Computed values

DFT-r2SCAN predicts that a B_{Ga}-Mn_{Ga} pair in wurtzite GaN (charge +2, Cs symmetry, local vibrational mode: the 8th highest of 8 found about its light atoms, in a phonon gap) (remark: its lab check passed, but had no case like this) has a harmonic vibrational frequency shift on substituting ¹⁰B for the defect's ¹¹B of 4.5 1/cm.